Simulation summary

Formula  Case  Method  Remark  Desorption energy of the etch product [eV]
amorphous HfO<sub>2</sub> with 6.7 F/nm²  reaction Hf(acac)2* + 2 F* → Hf vacancy + HfF2(acac)2(g) at a top Hf atom (originally bonded to 5 F and 1 O), 1.19 nm² cell  RPBE//r2SCAN+rVV10  not checked against measurements; a state may be metastable; crowded by its periodic images; one patch of a glass that a learned potential made; the surface is metastable, as it has a lower form  0.49
amorphous AlF<sub>3</sub> model  reaction Al(CH3)2* + F* → Al vacancy + AlF(CH3)2(g) at a top Al atom (originally bonded to 5 F), 1.39 nm² cell  rev-vdW-DF2//r2SCAN+rVV10  not checked against measurements; a state may be metastable; one site of one small amorphous model  2.56
bare a-Al<sub>2</sub>O<sub>3</sub>  reaction Al(acac)3* + 3 H* (on O) → Al vacancy holding 3 H + Al(acac)3(g) at a top Al atom (originally bonded to 3 O), 1.11 nm² cell  ωB97M-V//r2SCAN+rVV10  not checked against measurements; crowded by its periodic images; one patch of a glass that a learned potential made  2.82